Calculated properties

DFT (r2SCAN) gives YMnRuGe₂ (I-4m2) (remark: metallic, and in good metals electrons carry most of the heat) a bulk over shear modulus of 1.83, a longitudinal sound speed of 5.40 km/s, a transverse sound speed of 3.04 km/s, a mean sound speed of 3.38 km/s, a Debye temperature of 388 K and a minimum lattice thermal conductivity of 0.95 W/(m K).
DFT (r2SCAN) predicts that Mg3RhSn2 (Immm) (remark: metallic, and in good metals electrons carry most of the heat) has a bulk over shear modulus of 3.34, a longitudinal sound speed of 4.13 km/s, a transverse sound speed of 1.91 km/s, a mean sound speed of 2.15 km/s, a Debye temperature of 233 K and a minimum lattice thermal conductivity of 0.59 W/(m K).
DFT (r2SCAN) predicts that Pd4Zn2InSn (P4/mmm) (remark: metallic, and in good metals electrons carry most of the heat) has a bulk over shear modulus of 5.07, a longitudinal sound speed of 4.22 km/s, a transverse sound speed of 1.67 km/s, a mean sound speed of 1.89 km/s, a Debye temperature of 224 K and a minimum lattice thermal conductivity of 0.67 W/(m K).
r2SCAN+rVV10 predicts that Sr₄AuBi₂Sb₂ (C2/m) (remark: metallic, and in good metals electrons carry most of the heat) has a bulk over shear modulus of 2.63, a longitudinal sound speed of 2.86 km/s, a transverse sound speed of 1.44 km/s, a mean sound speed of 1.61 km/s, a Debye temperature of 147 K and a minimum lattice thermal conductivity of 0.30 W/(m K).
DFT (r2SCAN) predicts that Sr₂MgPd₃Al₄ (P-4m2) (remark: metallic, and in good metals electrons carry most of the heat) has a bulk over shear modulus of 3.89, a longitudinal sound speed of 4.40 km/s, a transverse sound speed of 1.93 km/s, a mean sound speed of 2.17 km/s, a Debye temperature of 235 K and a minimum lattice thermal conductivity of 0.60 W/(m K).
DFT (r2SCAN) predicts that La₆CoRh₂Pd (R3) (remark: metallic, and in good metals electrons carry most of the heat) has a bulk over shear modulus of 3.17, a longitudinal sound speed of 2.95 km/s, a transverse sound speed of 1.39 km/s, a mean sound speed of 1.56 km/s, a Debye temperature of 151 K and a minimum lattice thermal conductivity of 0.34 W/(m K).
DFT (r2SCAN) gives LaRh₂Si₂ (P4/nmm) (remark: metallic, and in good metals electrons carry most of the heat) a bulk over shear modulus of 2.65, a longitudinal sound speed of 5.47 km/s, a transverse sound speed of 2.74 km/s, a mean sound speed of 3.07 km/s, a Debye temperature of 352 K and a minimum lattice thermal conductivity of 0.90 W/(m K). Experimentally, LaRh2Si2 (I4/mmm) has a Debye temperature of 330 K.
r2SCAN+U gives Ge2MoO6 (C2/c) a bulk over shear modulus of 1.62, a longitudinal sound speed of 5.60 km/s, a transverse sound speed of 3.26 km/s, a mean sound speed of 3.62 km/s, a Debye temperature of 456 K and a minimum lattice thermal conductivity of 1.2 W/(m K).
DFT (r2SCAN) predicts that iron monoboride (Cmcm) (remark: metallic, and in good metals electrons carry most of the heat) has a bulk over shear modulus of 1.43, a longitudinal sound speed of 8.49 km/s, a transverse sound speed of 5.11 km/s, a mean sound speed of 5.65 km/s, a Debye temperature of 839 K and a minimum lattice thermal conductivity of 2.6 W/(m K).
DFT (r2SCAN) gives YRu6As4 (P-6m2) (remark: metallic, and in good metals electrons carry most of the heat) a bulk over shear modulus of 2.14, a longitudinal sound speed of 6.00 km/s, a transverse sound speed of 3.22 km/s, a mean sound speed of 3.59 km/s, a Debye temperature of 431 K and a minimum lattice thermal conductivity of 1.1 W/(m K).
DFT (r2SCAN) predicts that BaSr₂Ag₂ (P4/mbm) (remark: metallic, and in good metals electrons carry most of the heat) has a bulk over shear modulus of 2.04, a longitudinal sound speed of 2.78 km/s, a transverse sound speed of 1.51 km/s, a mean sound speed of 1.69 km/s, a Debye temperature of 152 K and a minimum lattice thermal conductivity of 0.30 W/(m K).
DFT (r2SCAN) predicts that VPN3 (Amm2) has a bulk over shear modulus of 2.48, a longitudinal sound speed of 9.61 km/s, a transverse sound speed of 4.92 km/s, a mean sound speed of 5.51 km/s, a Debye temperature of 711 K and a minimum lattice thermal conductivity of 2.0 W/(m K).
DFT (r2SCAN) gives CaSc₂GaO (P4/mmm) (remark: metallic, and in good metals electrons carry most of the heat) a bulk over shear modulus of 1.36, a longitudinal sound speed of 6.68 km/s, a transverse sound speed of 4.08 km/s, a mean sound speed of 4.50 km/s, a Debye temperature of 513 K and a minimum lattice thermal conductivity of 1.2 W/(m K).
r2SCAN+U predicts that LaY₃Mo₄O₁₄ (P-1) has a bulk over shear modulus of 2.11, a longitudinal sound speed of 7.21 km/s, a transverse sound speed of 3.89 km/s, a mean sound speed of 4.34 km/s, a Debye temperature of 553 K and a minimum lattice thermal conductivity of 1.5 W/(m K).
DFT (r2SCAN) gives NbNiPt₅ (P4/mmm) (remark: metallic, and in good metals electrons carry most of the heat) a bulk over shear modulus of 2.41, a longitudinal sound speed of 4.57 km/s, a transverse sound speed of 2.36 km/s, a mean sound speed of 2.65 km/s, a Debye temperature of 316 K and a minimum lattice thermal conductivity of 0.83 W/(m K).
DFT (r2SCAN) gives LiDyO₂ (Pnma) a bulk over shear modulus of 1.99, a longitudinal sound speed of 5.66 km/s, a transverse sound speed of 3.11 km/s, a mean sound speed of 3.46 km/s, a Debye temperature of 446 K and a minimum lattice thermal conductivity of 1.2 W/(m K).